r2SCAN meta-GGA gives a (010)-oriented NTi2Zn surface (Cmcm) a work function of 4.69 eV.
the RPA on formation and cohesion (on r²SCAN's orbitals) predicts that Te2Zr3 (I4/mmm) has a cohesive energy by the RPA of 5.27 eV per atom.
HSE06 hybrid DFT predicts that CaMo2O4 (I-4m2) has a calculated least direct gap of 2.27 eV, a density of 5.83 g/cm³ and an energy above competing phases of 131 meV/atom.
r2SCAN meta-GGA gives Ga2SiTe (I-42d) a formation energy of -0.20 eV/atom.